Q: What does DFT-HSE06 give for the (010) surface of ZrCuGa in Pnma (6.2 Å film)?
A: The DOS within ~0.2 eV of EF is 0.678 states/eV per atom.

Q: What does DFT-PBEsol give for Cu5Ge(100) surface in C2/m, No. 12 (11.4-Å-thick slab)?
A: The DOS within ~0.2 eV of EF is 0.320 states/eV per atom.

Q: What does r²SCAN+rVV10 give for AlSe2Y3(001) surface in Immm, No. 71 (6.3-Å-thick slab) (remark: doubtful: the average over energy may be far from the value at the Fermi level itself, and can even change the other way)?
A: The DOS within ~0.2 eV of EF is 0.371 states/eV per atom.

Q: What does DFT-HSE06 give for Al4BaPt4(100) surface in I4/m, No. 87 (8.7-Å-thick slab) (remark: doubtful)?
A: The DOS within ~0.2 eV of EF is 0.435 states/eV per atom.

Task: estimate the DFT-PBEsol result for InSe2V(11-20) surface in P-6m2, No. 187 (9.8-Å-thick slab).
Answer: DOS within ~0.2 eV of EF 0.549 states/eV per atom

Q: What does HISS+SOC give for AgBaGe2Mg in I-4m2, No. 119?
A: The DOS within ~0.2 eV of EF is 0.220 states/eV per atom.

Q: What does WC give for AlSr6Zn5(100) surface in Cmmm, No. 65 (8.1-Å-thick slab)?
A: The DOS within ~0.2 eV of EF is 0.947 states/eV per atom.

Task: estimate the MS1 result for Fe3Si4(010) surface in C2/m, No. 12 (9.0-Å-thick slab).
Answer: DOS within ~0.2 eV of EF 0.471 states/eV per atom, spin polarization P close to the Fermi level -6.17 % and largest single-site spin moment (m_max) 2.256 μB